DFT results

Cu₄Pd (I4/m), +1.5% [001] uniaxial strain
functional: r2SCAN+SOC
density of electronic states g(E) within roughly 0.2 eV on either side of the Fermi level: 0.309 states/eV per atom
strain energy per atom: 0.677 meV atom⁻¹
σ_uniaxial (tensile > 0): 1.206 GPa

Cd2SiS4 (I-42m)
functional: DFT-r2SCAN
lowest zone-centre optic mode frequency (negative when imaginary): 63.12 cm^-1
⟨ε∞⟩: 4.852
n_avg (long-wavelength limit, mean over directions): 2.203
birefringence (ne − no): -0.012

ordered Ga₀.₂Al₀.₈N (R3m)
functional: DFT-PBEsol
calculated band gap: 2.8 eV

Ag₃CdIn₄Sr₄ (Pm)
functional: DFT-r2SCAN
mean separation ⟨d⟩ between silver and its 10 closest neighbors: 3.292 Å
mean separation ⟨d⟩ between cadmium and its 10 closest neighbors: 3.330 Å

ordered HgSe₀.₅Te₀.₅ (P3m1)
functional: r2SCAN+SOC
V/N: 32 A^3/atom

InLi₂Pd (F4̄3m)
functional: DFT-r2SCAN
density of electronic states g(E) within roughly 0.2 eV on either side of the Fermi level: 0.352 states/eV per atom
Fermi velocity averaged over the Fermi surface: 9.370 10⁵ m/s
directionally averaged bare plasma frequency: 7.350 eV
product of resistivity and electron mean free path, averaged over directions: 9.023 10⁻¹⁶ Ω m²

Ag₂Se₃Sr₂ (C2/m)
functional: N12
formation energy from the elements: -1.0 eV per atom

Al₆Cu₂Pt₃Rh (I4mm), ε_biax = +1% in the (001) plane
functional: DFT-r2SCAN
cell parameter a: 4.378 Å
cell parameter along the c axis: 17.38 Å
D_calc: 9.744 g/cc
average nearest-neighbour interatomic distance: 2.602 Å
shortest bond length from Rh to its first coordination sphere: 2.609 Å
longest Rh bond length in the first coordination shell: 3.096 Å

CGe₅PbSi (Pmm2)
functional: GFN1-xTB (tight binding)
density of electronic states g(E) within roughly 0.4 eV on either side of the Fermi level: 0.158 states/eV per atom
max. Γ phonon freq. (computed cell): 481.2 cm^-1
mixing energy relative to PbGe₅Si₂ and PbGe₅C₂ in the Pmm2 structure: 89.45 meV atom⁻¹

Au₄BaCaSi₄ (Cmmm)
functional: rMS-RPBEl
formation energy from the elements: -0.5 eV per atom

CsF₆KZr (P312), ε_biax = -1.5% in the (101̄0) plane
functional: PET-MAD-S 1.6 (machine-learned potential)
V/N: 23 A^3/atom

Pd3Al (I4/mmm)
functional: DFT-HSE06
calculated band gap: 0.0 eV

In₂MgSe₆Zn₂ (P1), (100) in-plane biaxial strain of +2%, no out-of-plane cell relaxation
functional: DFT-HSE06
calculated band gap: 1.9 eV

AlNaS₂ (R3̄m)
functional: DFT-HSE06
calculated Eg^dir: 4.086 eV

AuGaMg₂Se₄ (I4̄2m), at p = 2 GPa
functional: DFT-r2SCAN
calculated Eg^dir: 1.476 eV

SrYAu2Ga2 (P-3m1)
functional: DFT-r2SCAN
density of electronic states g(E) within roughly 0.2 eV on either side of the Fermi level: 0.470 states/eV per atom

Co₄Ge₄NbTa₃ (P4̄3m), +1% [110] uniaxial strain, lateral dimensions fixed
functional: DFT-PBEsol
lowest zone-centre optic mode frequency (negative when imaginary): 118.8 cm^-1

infinite-layer CaCuO₂, ε_biax = +1.6% in the (110) plane
functional: MS2
density of electronic states g(E) within roughly 0.2 eV on either side of the Fermi level: 0.173 states/eV per atom
Fermi velocity averaged over the Fermi surface: 6.847 10⁵ m/s
strain energy per atom: 5.172 meV atom⁻¹
⟨σ∥⟩ (tension positive): 4.485 GPa

BaBr₄Ca₂I₂ (C2)
functional: DFT-PBEsol
effective mass of electrons: 0.79 mₑ

Br₆INa (R3̄)
functional: DFT-HSE06
elastic modulus C33: 18.62 GPa
elastic modulus C44: 3.95 GPa
ν_VRH: 0.301
longitudinal sound speed in the polycrystalline material: 1.917 km/s
polycrystalline shear wave velocity: 1.022 km/s
Debye characteristic temperature from elastic data: 104.1 K

RbScTe₂ (R3̄m), -1% [11̄00] uniaxial strain
functional: DFT-r2SCAN
mean transverse strain ε_trans: 0.261 %

Al₃FeMnZn (I4/mmm), same cell size and shape as MnFeAgAl₃
functional: DFT-PBEsol
magnetization M: 0.4 μ_B/atom

Al₂GaIr₆Zn₃ (Immm), +1.2% [001]/[010] shear strain
functional: r2SCAN+SOC
density of electronic states g(E) within roughly 0.4 eV on either side of the Fermi level: 0.310 states/eV per atom

C₄Mo₂NbTa (Pmmm)
functional: DFT-r2SCAN
density of electronic states g(E) within roughly 0.2 eV on either side of the Fermi level: 0.468 states/eV per atom